According to DFT (PBE), HfZrCN [R3m] (-1.2% (10-10) biaxial strain) has a density of states N(E) averaged over approximately E<sub>F</sub> ± 0.2 eV of 0.233 states/eV per atom and an average v<sub>F</sub> of 8.736 10⁵ m/s. According to rVV10, vanadium diphosphide (VP<sub>2</sub>) [C2/m] (remark: doubtful) has a density of states N(E) averaged over approximately E<sub>F</sub> ± 0.2 eV of 0.155 states/eV per atom. At the WC level, PbZnTe<sub>2</sub> [R-3m] shows a density of states N(E) averaged over approximately E<sub>F</sub> ± 0.2 eV of 0.194 states/eV per atom and an average v<sub>F</sub> of 5.655 10⁵ m/s. According to PW91, Ni<sub>3</sub>Ga<sub>2</sub>Sn<sub>2</sub> [Cm] (+2% [100] uniaxial strain) has a density of states N(E) averaged over approximately E<sub>F</sub> ± 0.2 eV of 0.477 states/eV per atom. At the DFT (PBEsol) level, Li2Ca [Fd-3m] shows a density of states N(E) averaged over approximately E<sub>F</sub> ± 0.2 eV of 0.822 states/eV per atom. At the DFT (PBE) level, MnFeCo<sub>6</sub> [P4/mmm] (+1.6% (110) biaxial strain) (remark: doubtful) shows a density of states N(E) averaged over approximately E<sub>F</sub> ± 0.2 eV of 1.188 states/eV per atom, a spin polarisation of the electronic states near the Fermi level of -57.27 % and a largest single-site spin moment (m<sub>max</sub>) of 2.615 μ_B. According to DFT (PBEsol), ordered Hf<sub>0.5</sub>Zr<sub>0.5</sub> [P-6m2] (at a pressure of 1.5 GPa) has a density of states N(E) averaged over approximately E<sub>F</sub> ± 0.2 eV of 0.896 states/eV per atom and an average v<sub>F</sub> of 3.055 10⁵ m/s. According to DFT-LDA, Fe3CoPt3 [Cm] has a density of states N(E) averaged over approximately E<sub>F</sub> ± 0.2 eV of 1.044 states/eV per atom, a spin polarisation of the electronic states near the Fermi level of -41.12 % and a largest single-site spin moment (m<sub>max</sub>) of 2.713 μ_B.